Computed values

PBEsol gives the (100) surface plane of rutile chromium(IV) oxide (11.0 Å thin film) a surface energy of 1.14 J/m2.
MACE-MPA-0 (machine-learned potential) gives the (110) surface plane of tetragonal V₅MoFe₄ (P4/mmm) (4.1 Å thin film) a surface energy of 2.32 J/m2.
HSE06 predicts that the (112̄0) surface plane of rhombohedral RhPt₂Zn (R3̄m) (9.6 Å thin film) (remark: doubtful: it includes the strain energy of another functional's geometry) has a surface energy of 1.87 J/m2.
r²SCAN predicts that the (112̄0) surface plane of hexagonal HfZrN₂ (P6̄m2) (9.4 Å thin film) has a surface energy of 2.62 J/m2.
When Ta (bcc, Im-3m) is measured, the mean surface energy is 2.9 J/m² (value for 0 K). HSEsol predicts that the (001) surface plane of bcc elemental tantalum (14.8 Å thin film) (remark: doubtful: it includes the strain energy of another functional's geometry) has a surface energy of 2.74 J/m2.
vdW-DF2 predicts that the (110) surface plane of tetragonal Co₂PtNiAl₂ (P4mm) (5.9 Å thin film) (remark: doubtful: it includes the strain energy of another functional's geometry) has a surface energy of 1.42 J/m2.
PBEsol gives the (111) surface plane of cubic Cs₂TcBr₆ (Fm3̄m) (12.1 Å thin film) a surface energy of 0.08 J/m2.
HSE06 predicts that the (112̄0) surface plane of rhombohedral cesium hexafluoroiodate(V) (R3̄) (8.1 Å thin film) has a surface energy of -0.04 J/m2.
PET-MAD-S 1.6 (machine-learned potential) gives the (101) surface plane of tetragonal Sc₃Ru₂Al (P4/mmm) (9.2 Å thin film) a surface energy of 2.21 J/m2.
r²SCAN predicts that the (101̄0) surface plane of hexagonal IrCo₅ (P6̄2m) (3.8 Å thin film) has a surface energy of 2.40 J/m2.
PET-OMAD-S (machine-learned potential) predicts that the (010) surface plane of orthorhombic Hf₂TiMoN₂ (Amm2) (7.5 Å thin film) has a surface energy of 2.37 J/m2.
SevenNet-0 (machine-learned potential) predicts that the (100) surface plane of monoclinic RbAgGaF₆ (C2) (5.7 Å thin film) (remark: doubtful) has a surface energy of 0.22 J/m2.